| crystal | space group | case | theory | remark | result | lab value |
|---|---|---|---|---|---|---|
| PdNiSi2 | Pmn21 | (010) surface, 5.4 Å film | r2SCAN meta-GGA | doubtful: it includes the strain energy of another functional's geometry | surface energy 1.81 J m⁻² | - |
| InN (indium nitride) | - | film with its surfaces parallel to the (10-10) planes, about 12 Å thick, with Sc for the outermost In | GGA-PBE | - | ionization energy 3.60 eV | - |
| Hf3SSe5 | Cm | sheet, 2 layers | PBE+D3(BJ) | - | E_vac − E_CBM 5.04 eV | - |
| ordered Ta0.5Nb0.5N | Pm | V_Nb^{0} defect (site 2 of 3), 24-atom cell | GGA-PBE | - | mean radial displacement of the defect's first coordination shell (positive outward) 0.103 Å; largest displacement magnitude among host-lattice atoms 0.114 Å | - |
| HfSeTe | P3m1 | - | PBE+D3(BJ) | - | average volume per atom 26.4 Å³ per atom | - |
| C49-titanium disilicide (100) surface | - | 3.5 Å film | GGA-PBEsol | - | WF 4.44 eV | TiSi2 (Fddd): work function = 3.95 eV |
| ordered Hf0.5Ti0.5O2 (100) surface | I-4m2 | 5.8 Å film | GGA-PBEsol | - | computed E_g 2.58 eV | Hf0.5Ti0.5O2 (orthorhombic, Pbcn): optical gap = 3.42 eV (film, annealed, indirect allowed transition, XPS Hf:Ti 0.38:0.62, optical absorption) |
| ordered AlAs0.8Sb0.2 (11-20) surface | R3m | 4.1 Å film | revPBE+D3(BJ) | - | E_vac − E_CBM 3.73 eV | - |
| Si4GeC3 | P-43m | - | GGA-PBE | - | bulk modulus B_0 153 GPa | - |
| beta-lead fluoride (111) surface | - | 3.5 Å film | GGA-PBE | - | computed E_g 3.52 eV | bulk PbF2 (CaF2 type, Fm-3m): band gap = 5.0 eV (approximate) |
| InCu2AlO4 | P-3m1 | V_Cu^{0} defect, 32-atom cell | GGA-PBE | - | computed energy gap between occupied and unoccupied states 0.000 eV | - |
| orthorhombic tungsten diphosphide (010) surface | - | 11.1 Å film | GGA-PBE | - | WF 4.93 eV | - |
| Ta3CN2 | Amm2 | - | SevenNet-l3i5 (machine-learned potential) | - | average volume per atom 11.7 Å³ per atom | - |
| 4H-NbSe2 | P-6m2 | sheet, 1 layer | r2SCAN meta-GGA | - | electronic density of states near the Fermi level (within about 0.2 eV) 0.865 states/eV per atom | - |
| TiSn3S4TeSe3 | Cm | - | PET-OMAD-S (machine-learned potential) | - | ΔE_f -0.54 eV/atom | - |
| In3PAs2 (010) surface | Imm2 | 6.4 Å film | PW91 | - | E_vac − E_CBM 4.42 eV | - |
| SnZrS2Se2 | Pm | freestanding sheet, 3 layers | HSE06 hybrid DFT | doubtful | E_vac − E_CBM 6.42 eV | - |
| tetragonal Ni2BaAs2 (100) surface | - | 8.3 Å film | GGA-PBE | - | WF 3.69 eV | - |
| Sb2Se3 | Pnma | sheet, 2 layers | PBE+D3(BJ) | - | average nearest-neighbour interatomic distance 2.676 Å; thickness between the outermost atoms 11.22 Å; average spacing between adjacent layers 5.962 Å | - |
| rutile rhodium dioxide | - | B_i^{0} defect, 24-atom cell | GGA-PBEsol | doubtful: the average over energy may be far from the value at the Fermi level itself, and can even change the other way | electronic density of states near the Fermi level (within about 0.4 eV) 0.481 states/eV per atom | - |
| GaBNSb (11-20) surface | R3m | 7.0 Å film | SevenNet-l3i5 (machine-learned potential) | - | surface energy 0.12 J m⁻² | - |
| Au3Pd5 | I4/mmm | - | EAM (force field) | - | polycrystalline shear wave velocity 1.617 km/s; Debye temperature from elastic constants 218.2 K | - |
| BiIn2Te3 | P-3m1 | - | MACE-MPA-0 (machine-learned potential) | without LO-TO splitting | top zone-centre optical mode 101 1/cm | - |
| AlGaO3 (0001) surface | R-3 | 8.8 Å film | DFT-LDA | - | ionization energy 7.03 eV | - |